Computed values

Co3PtNi2 (I41/amd), +1.2% biaxial strain in the (001) plane by DFT (r2SCAN) -> DOS within ~0.4 eV of EF 0.817 states/eV per atom, spin polarization near the Fermi level -69.08 %, maximum spin magnetic moment on a single atom 1.991 μ_B
orthorhombic CoGe2 (cobalt digermanide) (Cmce) by optPBE-vdW -> DOS within ~0.4 eV of EF 0.457 states/eV per atom
orthorhombic Rh1 W1 (Amm2) by DFT (PBEsol) -> DOS within ~0.4 eV of EF 0.849 states/eV per atom, highest Γ-point phonon frequency of the simulation cell 232.9 1/cm
monoclinic Ni1 Pd2 Ru1 Si4 (Pm) by r2SCAN+rVV10 -> DOS within ~0.4 eV of EF 0.253 states/eV per atom